Compound  Space group  Theory  CO adsorption energy E_ads from the exchange-correlation functional used in this trial [eV]  Internal bond length r of CO(ads) [Å]
CaInF5 (11-2) surface  C2/c, monoclinic  DFT-r2SCAN  -0.435  1.120
Cs2AgHg2Br8 (001) surface  C2/m, monoclinic  r2SCAN+rVV10  -0.262  1.124